First-principles data

Calculations on CsBiH (space group C2/m, no. 12) with PBEsol+D3(BJ) yield a calculated energy gap of 0.00 eV.